Calculated properties

surface reaction Si(CH3)(OC(CH3)(CHC(CH3)(O)))(ads) → SiOC(CH3)(CHC(CH3)(O))(ads) + CH3(ads) on Cu(111) by harmonic transition-state theory on RPBE//rev-vdW-DF2 => log10 of the forward rate coefficient in s⁻¹ at 200 °C 1.0, log10 of the forward rate coefficient in s⁻¹ at 300 °C 3.2, log10 of the forward rate coefficient in s⁻¹ at 400 °C 4.7, log10(k_rev/s⁻¹) at 300 °C, per site at unit coverages 11.2
dissociation of adsorbed SiH2F2 into adsorbed SiH2F and F on Mo(111) by harmonic transition-state theory on RPBE//rev-vdW-DF2 (remark: it probably has a faster way to split) => log10 of the forward rate coefficient in s⁻¹ at 200 °C 11.1, log10 of the forward rate coefficient in s⁻¹ at 300 °C 11.4, log10 of the forward rate coefficient in s⁻¹ at 400 °C 11.6, log10(k_rev/s⁻¹) at 300 °C, per site at unit coverages 1.5, common logarithm of the reaction probability per molecule striking the surface from the gas at 300 °C 0.0
the reaction Pt(cyclo[CH2CH2CHCHCH2CHCHCH])(CH3)2* → Pt(CH3)2* + cyclo[CH2CH2CHCHCH2CHCHCH]* on Si-terminated PtSi(011) (axes b < a < c) by harmonic transition-state theory on rev-vdW-DF2 (remark: this method missed its lab check on barriers; the saddle is mainly another motion than the bond's breaking) => log10 of the forward rate coefficient in s⁻¹ at 200 °C 2.7, log10 of the forward rate coefficient in s⁻¹ at 300 °C 4.6, log10 of the forward rate coefficient in s⁻¹ at 400 °C 5.9
the reaction Al(Me-amd)Cl* → Al(Me-amd)* + Cl* on Al/Ni-terminated NiAl(110), Me-amd: N,N'-dimethylacetamidinate by harmonic transition-state theory on optB88-vdW//rev-vdW-DF2 (remark: the same calculation in rev-vdW-DF2 missed its lab check on barriers) => log10 of the forward rate coefficient in s⁻¹ at 200 °C 7.4, log10 of the forward rate coefficient in s⁻¹ at 300 °C 8.7, log10 of the forward rate coefficient in s⁻¹ at 400 °C 9.6, log10(k_rev/s⁻¹) at 300 °C, per site at unit coverages 13.1
dissociation of adsorbed AlH2 into adsorbed AlH and H on Rh(111) by harmonic transition-state theory on RPBE//rev-vdW-DF2 (remark: a bond is so stretched that an adsorbate may be little more than its pieces) => log10 of the forward rate coefficient in s⁻¹ at 200 °C 12.9, log10 of the forward rate coefficient in s⁻¹ at 300 °C 13.0, log10 of the forward rate coefficient in s⁻¹ at 400 °C 13.0
formation of SiI3* and an adsorbed chlorine atom from SiClI3* on silicon-terminated C49-type TiSi2(021) (Miller indices for a < c < b) by harmonic transition-state theory on RPBE//rev-vdW-DF2 (remark: the path may rise further; only an estimate, as no saddle converged; further bonds break past the saddle; the reactant is unbound in this method, so this means little) => log10 of the forward rate coefficient in s⁻¹ at 200 °C 7.7, log10 of the forward rate coefficient in s⁻¹ at 300 °C 8.5, log10 of the forward rate coefficient in s⁻¹ at 400 °C 9.1
the reaction iPr-dad* → CH3CH(CH3)NCHCHNC(CH3)CH3* + H* on Al/Co-terminated CoAl(110), iPr-dad: 1,4-diisopropyl-1,4-diazabutadiene by harmonic transition-state theory on rev-vdW-DF2 (remark: this method missed its lab check on barriers) => log10 of the forward rate coefficient in s⁻¹ at 200 °C 7.2, log10 of the forward rate coefficient in s⁻¹ at 300 °C 8.1, log10 of the forward rate coefficient in s⁻¹ at 400 °C 8.8, log10(k_rev/s⁻¹) at 300 °C, per site at unit coverages 5.7, common logarithm of the reaction probability per molecule striking the surface from the gas at 300 °C 0.0
reaction Ir(cod)* + O* → Ir* + cyclo[CH(O)CH2CH2CHCHCH2CH2CH]* on Ir(111), cod: 1,5-cyclooctadiene by harmonic transition-state theory on r2SCAN+rVV10//rev-vdW-DF2 (remark: the same calculation in rev-vdW-DF2 missed its lab check on barriers; only an estimate, as no saddle converged) => log10 of the forward rate constant in site⁻¹ s⁻¹ at 200 °C and unit coverages -20.4, log10 of the forward rate constant in site⁻¹ s⁻¹ at 300 °C and unit coverages -14.7, log10 of the forward rate constant in site⁻¹ s⁻¹ at 400 °C and unit coverages -10.7, log10(k_rev/s⁻¹) at 300 °C, per site at unit coverages 0.1
the reaction N2H4* → 2 NH2* on Ru(0001) precovered with 1.3 (EtCp) per nm², 1.59 nm² cell by harmonic transition-state theory on optB88-vdW//rev-vdW-DF2 (remark: the same calculation in rev-vdW-DF2 missed its lab check on clean surfaces' barriers) => log10 of the forward rate coefficient in s⁻¹ at 200 °C 11.0, log10 of the forward rate coefficient in s⁻¹ at 300 °C 11.4, log10 of the forward rate coefficient in s⁻¹ at 400 °C 11.7, log10(k_rev/s⁻¹) at 300 °C, per site at unit coverages -4.4
the reaction SiCl2OC(CH3)(CHC(CH3)(O))* → acac* + SiCl2* on Si-terminated NiSi2(111), acac: acetylacetonate by harmonic transition-state theory on rev-vdW-DF2 (remark: this method missed its lab check on barriers) => log10 of the forward rate coefficient in s⁻¹ at 200 °C -1.9, log10 of the forward rate coefficient in s⁻¹ at 300 °C 1.0, log10 of the forward rate coefficient in s⁻¹ at 400 °C 3.0, log10(k_rev/s⁻¹) at 300 °C, per site at unit coverages 6.6
CHCHCCH* dissociation into CHCHC* and CH* on the Al-terminated θ-CuAl2(001) surface by harmonic transition-state theory on rev-vdW-DF2 (remark: this method missed its lab check on barriers) => log10 of the forward rate coefficient in s⁻¹ at 200 °C 0.7, log10 of the forward rate coefficient in s⁻¹ at 300 °C 2.8, log10 of the forward rate coefficient in s⁻¹ at 400 °C 4.3, log10(k_rev/s⁻¹) at 300 °C, per site at unit coverages -0.8
decomposition of adsorbed MoOBr2 to adsorbed MoBr2 and adsorbed O on the silicon-terminated (10-11) face of hexagonal MoSi2 by harmonic transition-state theory on RPBE//rev-vdW-DF2 => log10 of the forward rate coefficient in s⁻¹ at 200 °C 3.2, log10 of the forward rate coefficient in s⁻¹ at 300 °C 4.9, log10 of the forward rate coefficient in s⁻¹ at 400 °C 6.1, log10(k_rev/s⁻¹) at 300 °C, per site at unit coverages 5.2
TiCl4* + AlCl2* ⟶ AlCl3* + TiCl3* step at the Al-terminated γ-TiAl (110) slab by harmonic transition-state theory on RPBE//rev-vdW-DF2 => log10 of the forward rate constant in site⁻¹ s⁻¹ at 200 °C and unit coverages 7.5, log10 of the forward rate constant in site⁻¹ s⁻¹ at 300 °C and unit coverages 8.4, log10 of the forward rate constant in site⁻¹ s⁻¹ at 400 °C and unit coverages 9.0
elementary step MoNCl* → MoCl* + N* over Mo/N-terminated β-Mo2N(001) by harmonic transition-state theory on RPBE//rev-vdW-DF2 (remark: the surface itself rearranges) => log10 of the forward rate coefficient in s⁻¹ at 200 °C 2.9, log10 of the forward rate coefficient in s⁻¹ at 300 °C 4.6, log10 of the forward rate coefficient in s⁻¹ at 400 °C 5.9, log10(k_rev/s⁻¹) at 300 °C, per site at unit coverages 7.4
elementary step SiI2* → SiI* + I* on the Si-terminated (210) surface of TiSi (cell with b < c < a) by harmonic transition-state theory on r2SCAN+rVV10//rev-vdW-DF2 (remark: the same calculation in rev-vdW-DF2 missed its lab check on barriers; a bond is so stretched that an adsorbate may be little more than its pieces) => log10 of the forward rate coefficient in s⁻¹ at 200 °C 10.8, log10 of the forward rate coefficient in s⁻¹ at 300 °C 11.1, log10 of the forward rate coefficient in s⁻¹ at 400 °C 11.3
*CH3CCH + *O → *CH2CCH + *OH on W(110) by harmonic transition-state theory on r2SCAN+rVV10//rev-vdW-DF2 (remark: the same calculation in rev-vdW-DF2 missed its lab check on barriers) => log10 of the forward rate constant in site⁻¹ s⁻¹ at 200 °C and unit coverages -5.7, log10 of the forward rate constant in site⁻¹ s⁻¹ at 300 °C and unit coverages -2.5, log10 of the forward rate constant in site⁻¹ s⁻¹ at 400 °C and unit coverages -0.2, log10(k_rev/s⁻¹) at 300 °C, per site at unit coverages 10.0
step MoO2Br2* + Si* → MoO2Br* + SiBr* on Mo3Si(110) with Si termination by harmonic transition-state theory on RPBE//rev-vdW-DF2 (remark: the saddle has no imaginary mode on a rigid slab; the barrier may be too low, as DFT didn't follow the whole path) => log10 of the forward rate constant in site⁻¹ s⁻¹ at 200 °C and unit coverages 4.4, log10 of the forward rate constant in site⁻¹ s⁻¹ at 300 °C and unit coverages 5.8, log10 of the forward rate constant in site⁻¹ s⁻¹ at 400 °C and unit coverages 6.8, log10(k_rev/s⁻¹) at 300 °C, per site at unit coverages 3.0
the reaction Si3H8* → SiH3SiH2* + SiH3* on Si-terminated IrSi(011) (axes b < a < c) by harmonic transition-state theory on rev-vdW-DF2 (remark: this method missed its lab check on barriers; it probably has a faster way to split; only an estimate, as no saddle converged) => log10 of the forward rate coefficient in s⁻¹ at 200 °C 11.7, log10 of the forward rate coefficient in s⁻¹ at 300 °C 11.6, log10 of the forward rate coefficient in s⁻¹ at 400 °C 11.5, common logarithm of the reaction probability per molecule striking the surface from the gas at 300 °C -0.4
the reaction cyclo[C(CH2CH3)(SiCl)CHCHCHCH]* → cyclo[C(CH2CH3)(Si)CHCHCHCH]* + Cl* on Ru/Si-terminated CsCl-type RuSi(110) by harmonic transition-state theory on r2SCAN+rVV10//rev-vdW-DF2 (remark: the same calculation in rev-vdW-DF2 missed its lab check on barriers) => log10 of the forward rate coefficient in s⁻¹ at 200 °C 1.7, log10 of the forward rate coefficient in s⁻¹ at 300 °C 3.6, log10 of the forward rate coefficient in s⁻¹ at 400 °C 5.0, log10(k_rev/s⁻¹) at 300 °C, per site at unit coverages 9.7
the reaction SiFI* → SiF* + I* on Ni/Si-terminated NiSi(111) by harmonic transition-state theory on optB88-vdW//rev-vdW-DF2 (remark: the same calculation in rev-vdW-DF2 missed its lab check on barriers; the surface itself rearranges; an adsorbate has partly split; the saddle has no imaginary mode on a rigid slab; the saddle is mainly another motion than the bond's breaking) => log10 of the forward rate coefficient in s⁻¹ at 200 °C 10.5, log10 of the forward rate coefficient in s⁻¹ at 300 °C 10.8, log10 of the forward rate coefficient in s⁻¹ at 400 °C 11.0
surface reaction SiH(ads) → H(ads) + Si(ads) on Co(0001) by harmonic transition-state theory on rev-vdW-DF2 (remark: this method missed its lab check on barriers; the saddle is mainly another motion than the bond's breaking) => log10 of the forward rate coefficient in s⁻¹ at 200 °C 7.9, log10 of the forward rate coefficient in s⁻¹ at 300 °C 8.8, log10 of the forward rate coefficient in s⁻¹ at 400 °C 9.5, log10(k_rev/s⁻¹) at 300 °C, per site at unit coverages 7.5
reaction Ru(tmm)* → Ru* + tmm* on Al-terminated RuAl(100), tmm: trimethylenemethane by harmonic transition-state theory on rev-vdW-DF2 (remark: this method missed its lab check on barriers) => log10 of the forward rate coefficient in s⁻¹ at 200 °C -5.1, log10 of the forward rate coefficient in s⁻¹ at 300 °C -2.2, log10 of the forward rate coefficient in s⁻¹ at 400 °C -0.1, log10(k_rev/s⁻¹) at 300 °C, per site at unit coverages -0.7
reaction C2H6* → 2 CH3* on Ni-terminated δ-Ni2Si(100) (axes b < a < c) by harmonic transition-state theory on optB88-vdW//rev-vdW-DF2 (remark: the same calculation in rev-vdW-DF2 missed its lab check on barriers) => log10 of the forward rate coefficient in s⁻¹ at 200 °C -7.7, log10 of the forward rate coefficient in s⁻¹ at 300 °C -4.2, log10 of the forward rate coefficient in s⁻¹ at 400 °C -1.8, log10(k_rev/s⁻¹) at 300 °C, per site at unit coverages -1.0, common logarithm of the reaction probability per molecule striking the surface from the gas at 300 °C -15.7
the reaction SiHN(CH3)2* → N(CH3)2* + SiH* on Si-terminated tetragonal WSi2(112) by harmonic transition-state theory on RPBE//rev-vdW-DF2 (remark: the surface itself rearranges) => log10 of the forward rate coefficient in s⁻¹ at 200 °C 13.0, log10 of the forward rate coefficient in s⁻¹ at 300 °C 13.1, log10 of the forward rate coefficient in s⁻¹ at 400 °C 13.1
ScCl2* → ScCl* + Cl* on the Sc/Si-terminated ScSi(010) surface (lattice constants c < a < b) by harmonic transition-state theory on RPBE//rev-vdW-DF2 (remark: the program warned about an electronic state; no saddle was found on the path) => log10 of the forward rate coefficient in s⁻¹ at 200 °C 3.3, log10 of the forward rate coefficient in s⁻¹ at 300 °C 5.1, log10 of the forward rate coefficient in s⁻¹ at 400 °C 6.4, log10(k_rev/s⁻¹) at 300 °C, per site at unit coverages 11.8
CO(ads) → C(ads) + O(ads) on IrAl(110) with Al/Ir termination by harmonic transition-state theory on r2SCAN+rVV10//rev-vdW-DF2 (remark: the same calculation in rev-vdW-DF2 missed its lab check on barriers) => log10 of the forward rate coefficient in s⁻¹ at 200 °C -19.1, log10 of the forward rate coefficient in s⁻¹ at 300 °C -13.7, log10 of the forward rate coefficient in s⁻¹ at 400 °C -9.8, log10(k_rev/s⁻¹) at 300 °C, per site at unit coverages 0.5, common logarithm of the reaction probability per molecule striking the surface from the gas at 300 °C -8.9
reaction Co(tmeda)Cl2* + SiCl3* → Co(tmeda)Cl* + SiCl4* on Co/Si-terminated CoSi(100), tmeda: tetramethylethylenediamine by harmonic transition-state theory on RPBE//rev-vdW-DF2 (remark: the saddle has no imaginary mode on a rigid slab; the barrier may be far too high, as the path may not begin at the reactant's lowest pose) => log10 of the forward rate constant in site⁻¹ s⁻¹ at 200 °C and unit coverages -5.6, log10 of the forward rate constant in site⁻¹ s⁻¹ at 300 °C and unit coverages -2.2, log10 of the forward rate constant in site⁻¹ s⁻¹ at 400 °C and unit coverages 0.2, log10(k_rev/s⁻¹) at 300 °C, per site at unit coverages 6.7
the reaction CH3CH* + O* → CH2CH* + OH* on Ni(111) by harmonic transition-state theory on rev-vdW-DF2 (remark: this method missed its lab check on barriers) => log10 of the forward rate constant in site⁻¹ s⁻¹ at 200 °C and unit coverages 1.1, log10 of the forward rate constant in site⁻¹ s⁻¹ at 300 °C and unit coverages 3.1, log10 of the forward rate constant in site⁻¹ s⁻¹ at 400 °C and unit coverages 4.6, log10(k_rev/s⁻¹) at 300 °C, per site at unit coverages 4.6
Al(CH3CH(CH2)CH3)3I(ad) → Al(CH3CH(CH2)CH3)3(ad) + I(ad) on Al3Ta(110) (Al-terminated) by harmonic transition-state theory on RPBE//rev-vdW-DF2 (remark: only an estimate, as no saddle converged) => log10 of the forward rate coefficient in s⁻¹ at 200 °C 10.4, log10 of the forward rate coefficient in s⁻¹ at 300 °C 10.8, log10 of the forward rate coefficient in s⁻¹ at 400 °C 11.2, log10(k_rev/s⁻¹) at 300 °C, per site at unit coverages 13.1
reaction step Ta(NH2)Cl5(ad) → Ta(HCl)(NH)Cl4(ad) over ε-TaN(10-11) with nitrogen termination by harmonic transition-state theory on optB88-vdW//rev-vdW-DF2 (remark: the same calculation in rev-vdW-DF2 missed its lab check on barriers; the barrier may be too low, as DFT didn't follow the whole path) => log10 of the forward rate coefficient in s⁻¹ at 200 °C -4.0, log10 of the forward rate coefficient in s⁻¹ at 300 °C -0.8, log10 of the forward rate coefficient in s⁻¹ at 400 °C 1.4, log10 k_b(300 °C) in s⁻¹, backward reaction 2.0
scission of surface-bound CH3OH into surface-bound CH3 and OH on the N/Ti termination of TiN(100) by harmonic transition-state theory on rev-vdW-DF2 (remark: this method missed its lab check on barriers) => log10 of the forward rate coefficient in s⁻¹ at 200 °C 1.8, log10 of the forward rate coefficient in s⁻¹ at 300 °C 4.0, log10 of the forward rate coefficient in s⁻¹ at 400 °C 5.6, log10(k_rev/s⁻¹) at 300 °C, per site at unit coverages -4.7, common logarithm of the reaction probability per molecule striking the surface from the gas at 300 °C -6.4
N(CH3)2 transfer from adsorbed Al(N(CH3)2)2F to the Al-terminated Al3Ti(110) surface to leave adsorbed Al(N(CH3)2)F by harmonic transition-state theory on RPBE//rev-vdW-DF2 => log10 of the forward rate coefficient in s⁻¹ at 200 °C 4.0, log10 of the forward rate coefficient in s⁻¹ at 300 °C 5.6, log10 of the forward rate coefficient in s⁻¹ at 400 °C 6.8, log10(k_rev/s⁻¹) at 300 °C, per site at unit coverages 4.6, common logarithm of the reaction probability per molecule striking the surface from the gas at 300 °C -2.4